Computed values

Compound, Space group, Method, Bader volume averaged over Cs sites [Å3], Bader volume averaged over Ru sites [Å3], Bader volume averaged over O sites [Å3], Bader volume averaged over Cl sites [Å3]
Cs3Ru2OCl10, I4/mmm, r2SCAN+rVV10, 35.3, 11.8, 12.7, 30.3